[PBE] TiSi (titanium monosilicide) (Cmmm), (010) surface plane, 12.6 Å film: work function = 3.58 eV
[PBEsol] orthorhombic osmium diboride (Pmmn), (100) surface plane, 5.7 Å film: work function = 5.24 eV
[PBE] HfNb2VC4 (R3m), (11-20) surface plane, 4.7 Å film: work function = 3.88 eV
[r²SCAN] RuNiSi2 (P21), (100) surface, 4.6 Å film: work function = 4.48 eV